First-principles data

Formula; Space group; Case; Functional; Remark; Result
a-Ta2O5 with OH coverage of 4.7 nm⁻²; -; "N atom (in C4H12N2Ti; bonded to 2 C and Ti; one of 2 alike) of the adsorbed product of the step O-H* + O-Ti(NMe2)3* → (O)2Ti(NMe2)2* + HNMe2 (earlier: Ti(NMe2)4 binds at O-H and loses NMe2 as HNMe2), 0.79 nm⁻² coverage"; HSE06 ΔSCF on r2SCAN+rVV10 geometries; "not checked against measurements; one small patch, and a learned potential made the glass; the surface is metastable, as it has a lower form; the product may have lower forms"; N 1s binding energy shift relative to N bonded to 2 C and Ti in gas-phase TDMAT -0.52 eV
Si(001) with an overlayer of Si3N4; -; "N atom (bonded to 1 H at 1.02 Å and 2 Si at 1.72 to 1.74 Å; bonded to the added H; 0.1 Å into the amorphous Si3N4 from the interface) at interstitial H (charge +1; 0.9 Å into the amorphous Si3N4 from the interface) in a stack"; PBEsol ΔSCF on HSE06 geometries; "atoms' shifts narrowly missed their lab check; one small model of the interface; a bond of the stack has broken"; "N 1s binding energy shift relative to the average inside the defect-free amorphous Si3N4 0.13 eV; initial-state contribution to the N 1s core-level shift relative to the mean line position inside defect-free amorphous Si3N4 0.27 eV; N 1s final-state shift, referenced to the mean peak position in the interior of the pristine amorphous Si3N4 -0.14 eV"
h-BN; No. 194; hydrogen–vacancy defect pair (H_{i}–V_{N}), at the measured lattice, charge 0, atom: N with 3 B at 1.46 to 1.51 Å, 2.4 Å from the defect; PBEsol ΔSCF on r2SCAN geometries; such values missed their lab check; binding-energy shift of the N 1s photoemission peak from its position in the defect-free material 0.15 eV
clean AlN(10-10) surface; -; "N atom (in C10H24N3W; bonded to 2 C and W, and to Al of the surface) of reacted W(NtBu)2(NMe2)2 (split into C10H24N3W (on Al and N) and C2H6N (on Al)), 0.59 nm⁻² coverage"; r2SCAN ΔSCF on r2SCAN+rVV10 geometries; "not checked against measurements; other products may be lower"; "ΔE_B(N 1s) w.r.t. N bonded to 2 C and W in gas-phase W(NtBu)2(NMe2)2 0.62 eV; initial-state part of the N 1s shift (relative to N bonded to 2 C and W in gaseous W(NtBu)2(NMe2)2) 1.51 eV; final-state (screening) part of the N 1s shift (relative to N bonded to 2 C and W in gaseous W(NtBu)2(NMe2)2) -0.89 eV"
hydroxylated bixbyite In2O3(111) surface with 3.4 bridging OH groups per nm²; -; "N atom (in C8H25HfN4; bonded to H, 2 C and Hf; donating an H bond to O) of reacted Hf(NMe2)4 (turned into C8H25HfN4 (with H from the slab, on In and O)), 0.56 nm⁻² coverage"; r2SCAN ΔSCF on r2SCAN+rVV10 geometries; "not checked against measurements; other products may be lower"; "N 1s binding energy shift relative to N bonded to 2 C and one Hf in gas-phase TDMAH 0.53 eV; initial-state contribution to ΔCEBE(N 1s) w.r.t. N bonded to 2 C and Hf in an isolated Hf(NMe2)4 molecule 1.06 eV; screening component of ΔE_B(N 1s) vs. N bound to 2 C and Hf in TDMAH vapor -0.53 eV"
uncovered (0001) face of cobalt; -; "N atom (in C6H18N3Si; bonded to 2 C and Si, and to Co of the surface; one of 2 alike) of reacted SiH(NMe2)3 (split into C6H18N3Si (on Co) and H (on Co)), 1.19 nm⁻² coverage"; RPBE ΔSCF on r2SCAN+rVV10 geometries; "not checked against measurements; other products may be lower"; work-function-corrected N 1s BE shift (adsorbate-free surface Φ added) relative to N coordinated to 2 C and one Si in tris(dimethylamino)silane (TDMAS) vapor -0.13 eV
Si(001) with an overlayer of Si4O5N2; -; "N atom (bonded to 3 Si at 1.72 to 1.77 Å; 3.3 Å from the defect's centre; 4.0 Å into the amorphous Si4O5N2 from the interface) at an N dangling bond (backed by two Si) with S in place of the N (charge 0; 4.0 Å into the amorphous Si4O5N2 from the interface) in a stack"; HSE06 ΔSCF; "atoms' shifts narrowly missed their lab check; one small model of the interface"; change in the same atom's N 1s binding energy on introducing the defect 0.13 eV
(100) surface of Si0.5Ge0.5 with each dimer capped by OH at silicon and H at germanium, the groups alternating sides along the row; -; "N atom (in C8H25HfN4; bonded to 2 C and Hf; one of 3 alike) of reacted Hf(NMe2)4 (turned into C8H25HfN4 (with H from the slab, on O)), 0.82 nm⁻² coverage"; r2SCAN ΔSCF on r2SCAN+rVV10 geometries; "not checked against measurements; one random arrangement of the alloy; other products may be lower"; "N 1s binding energy shift relative to N bonded to 2 C and one Hf in gas-phase TDMAH -0.86 eV; initial-state contribution to ΔCEBE(N 1s) w.r.t. N bonded to 2 C and Hf in an isolated Hf(NMe2)4 molecule 0.18 eV; screening component of ΔE_B(N 1s) vs. N bound to 2 C and Hf in TDMAH vapor -1.04 eV"